Computed values

At the SCAN level, BeHg2STe2 [P63mc] (remark: doubtful: it includes the strain energy of another functional's geometry) shows a formation energy of -0.26 eV per atom.

At the vdW-DF level, ordered Ba0.5Sr1.5MgSbAs [No. 8] shows a formation energy of -1.14 eV per atom.

According to DFT-PBEsol, TiAl3-type Pt3V (under uniaxial strain of -0.75% in the [110] direction) (remark: without LO-TO splitting) has a highest zone-center phonon frequency of 189 cm⁻¹.

At the DFT-PBEsol level, PdNb3 [No. 223] (in the unit cell of V3Pd) shows a density of states within about 0.2 eV of the Fermi level of 0.917 states/eV per atom.

According to DFT (r2SCAN), IrSbP [No. 14] (under biaxial strain of +3% in the (001) plane, other dimensions fixed) (remark: doubtful) has a mean electronic relative permittivity of 19.43 and a long-wavelength refractive index (mean over directions) of 4.408.

According to DFT (r2SCAN), AlPO4 [No. 65] (in the unit cell of AlAsO4) has a mean distance to the nearest neighbour of 1.783 Å and a mean distance from the P site to its 6 nearest neighbours of 1.783 Å.

According to vdW-DF-cx, AgCuAu [No. 156] has a volume of 15.3 Å³ per atom.

At the PBEsol+D3(BJ) level, Ag4Cu4Bi3Sb [P-43m] (remark: doubtful: it includes the strain energy of another functional's geometry) shows a formation energy of 0.15 eV per atom.

At the DFT (r2SCAN) level, Cu3Mg2S4Te [No. 160] (uniaxial ε_[0001] = +3%, ε_⊥ = 0) shows a mean distance to the nearest neighbour of 2.365 Å, a shortest distance from Te to its first shell of neighbours of 2.765 Å and a longest distance from Te to its first shell of neighbours of 3.002 Å.

According to PET-OMat-S (machine-learned potential), Sn2MoHfS8 [No. 12] (+1.5% (010) biaxial strain) (remark: without LO-TO splitting) has a highest zone-center phonon frequency of 318 cm⁻¹.

At the DFT-PBEsol level, ordered Ga0.4Al0.6P0.4Sb0.6 [No. 160] shows a mean electron effective mass of 0.18 electron masses.

At the PET-MAD-S 1.6 (machine-learned potential) level, Al5Ru3 [No. 10] shows a volume of 15.4 Å³ per atom.

At the SevenNet-l3i5 (machine-learned potential) level, RuRh2Pt [I-4m2] shows a bulk modulus of 285 GPa.

According to hybrid DFT (HSE06), SnInSb [No. 216] (remark: doubtful: the cell is unstable against strain in DFT) has an elastic constant C11 of 34.95 GPa, an elastic constant C12 of 37.47 GPa and an elastic constant C44 of -11.28 GPa.

According to DFT-PBEsol, SnHgAg2S4 [No. 121] (under uniaxial strain of +0.5% in the [001] direction) has a calculated band gap of 0.00 eV. Measurements on unstrained SnHgAg2S4 (orthorhombic) find a band gap of 1.38 eV (298 K).

According to hybrid DFT (HSE06), InPdTiMg [No. 99] (in the unit cell of MgTiCuIn) has a calculated band gap of 0.00 eV.

At the DFT-PBEsol level, Hg6CdSe5Te2 [No. 160] (in the unit cell of MgHg6Se5Te2) shows a lowest optical phonon at the zone centre (negative if imaginary) of 13.72 cm⁻¹.

According to optB88-vdW, ScYCS [No. 160] (remark: doubtful: it includes the strain energy of another functional's geometry) has a formation energy of -1.52 eV per atom.

According to optPBE-vdW, InCdTi10 [No. 12] (under uniaxial strain of -3% in the [100] direction) has a volume of 17.8 Å³ per atom.

According to rVV10, TiSnTaSe6 [P3m1] (+1% biaxial strain in the (10-10) plane) has a density of states within about 0.2 eV of the Fermi level of 0.388 states/eV per atom, an energy relative to the unstrained cell of 1.194 meV/atom and a mean in-plane stress, positive in tension of 0.765 GPa.

At the hybrid DFT (HSE06) level, Zn3PbS4 [No. 215] (in the unit cell of HgZn3S4) shows a calculated smallest direct gap of 2.414 eV.

According to vdW-DF-cx, ordered Al0.8Ga0.2P0.8As0.2 [No. 44] has a calculated smallest direct gap of 1.548 eV.

At the DFT-PBEsol level, Mg6SeS5 [No. 189] shows a bulk modulus of 75 GPa.

At the rVV10 level, Te2AsPSe [No. 12] shows a shear modulus (Hill average) of 22.74 GPa, a Young's modulus (Hill average) of 56.92 GPa, a highest zone-centre vibration of the computed cell of 262.7 cm⁻¹ and a Poisson's ratio (Hill average) of 0.251.

According to DFT-PBEsol, Er2Ba2O5 [No. 12] (+0.75% (010) biaxial strain) has a longest distance from O to its first shell of neighbours of 3.099 Å and a strain normal to the (010) plane of -0.839 %.

At the hybrid DFT (HSE06) level, NiCuV [No. 187] shows a calculated band gap of 0.00 eV.

At the DFT (r2SCAN) level, D019 SnFe3 (remark: without LO-TO splitting) shows a highest zone-center phonon frequency of 266 cm⁻¹.

According to hybrid DFT (HSE06), ordered Cd0.25Hg0.75Se0.25S0.5Te0.25 [No. 8] has a volume of 29.0 Å³ per atom.

According to HSE06+D3(BJ), SbSeI [C2/m] has a calculated band gap of 1.04 eV. Experiment gives SbSeI (Pnma) a band gap of 1.66 eV (indirect).

At the DFT-PBEsol level, InAu2Pd [No. 119] shows a calculated band gap of 0.00 eV.

According to HSEsol+SOC, BeMg2S3 [No. 9] has a volume of 19.2 Å³ per atom.

At the DFT (LDA) level, Pb2SnSTe2 [P3m1] (at 3 GPa) shows a lowest optical phonon at the zone centre (negative if imaginary) of 46.25 cm⁻¹.